DFT results

TPSS run on tetragonal CrMo₅Ge₂ (P-4m2, no. 115) (remark: doubtful: it includes the strain energy of another functional's geometry) finished: energy of mixing ΔE_mix (reference states: Cr₃Ge and Mo₃Ge, both in space group Pm-3n) = 32.69 meV per atom